Q: What does DFT-r2SCAN give for ReSnS2Te2 (Imm2) (-0.5% biaxial strain in the (100) plane)?
A: The DOS within ~0.4 eV of EF is 0.369 states/eV per atom, the energy difference ΔE with respect to the unstrained lattice is 0.352 meV/atom and the mean in-plane stress σ∥ (positive = tensile) is -0.262 GPa.

Task: estimate the vdW-DF-C09 result for Ti6AlSiC4 (P-6m2).
Answer: DOS within ~0.4 eV of EF 0.308 states/eV per atom